compound; system; functional; remark; initial-state ΔBE(O 1s) vs. the O mean in the defect-free film [eV]; O 1s binding energy shift in the initial-state approximation, relative to the same atom without the defect [eV]
a-InGaZnO4 at a low density of 5.24 g/cm³; "O atom (bonded to 2 In and 2 Zn; 3.50 Å from the defect) at interstitial H (charge +1; as a hydroxyl; nearest metals Zn at 2.4 Å, Zn at 2.5 Å, In at 2.7 Å, Ga at 3.5 Å and In at 3.6 Å)"; r2SCAN meta-GGA; "not checked against measurements; a learned potential made the glass; without the cell's charged background, about 0.2 eV higher per unit of positive charge; with the core hole its sign may differ"; 0.19; 0.07